Calculated properties

the gas-phase dissociation GeCl(NH2)⁻ → Ge(NH2)⁻ + Cl was studied in ωB97M-V//ωB97X-D3(BJ) (remark: not checked against measurements), where its reaction energy for dissociation at 0 K equals 4.54 eV.